Computed values

[PBEsol on HSE06 geometries] β-trisilicon tetranitride (No. 176), Fe_Si, charge 0, spin 2, about Cs symmetry, nucleus: N with 2 Si at 1.73 to 1.74 Å and 1 Fe at 1.81 Å, 1.81 Å from the atom with the most spin (remark: the ground state is unsure): isotropic part of the nitrogen-14 hyperfine tensor = -0.46 MHz, nitrogen-14 anisotropic hyperfine parameter (A∥ − a)/2 = -1.41 MHz, Voronoi spin population of the atom = 0.107 electrons
[r2SCAN on HSE06 geometries] sinoite (disilicon dinitride oxide), Vac_O, charge -1, spin 1/2, about C1 symmetry, nucleus: N with 3 Si at 1.71 to 1.83 Å, 3.52 Å from the atom with the most spin (remark: in a test radical the isotropic part was over 25% off the all-electron value): isotropic part of the nitrogen-14 hyperfine tensor = 32.6 MHz, nitrogen-14 anisotropic hyperfine parameter (A∥ − a)/2 = 1.40 MHz